Computed values

When unstrained MgSe (rock salt, Fm-3m) is measured, the refractive index is 2.44 (at 589 nm). When unstrained MgSe (rock-salt, Fm-3m) is measured, the electronic permittivity is 5.95. With r2SCAN+D3(BJ), we obtain for zinc blende magnesium selenide (+3% biaxial strain in the (001) plane) a lowest optical-branch frequency at the BZ center (negative for an imaginary mode) of 261.9 1/cm, a relative permittivity ε$_{r}$ (electronic contribution, averaged over directions) of 4.263, a static refractive index n(0) averaged over directions of 2.065 and a birefringence (n$_{e}$ − n$_{o}$) of -0.013.
With HSE06+D3, we obtain for rhombohedral Ag$_{2}$SnBr$_{6}$ (R-3, no. 148) (at 4 GPa) a lowest optical-branch frequency at the BZ center (negative for an imaginary mode) of 25.47 1/cm.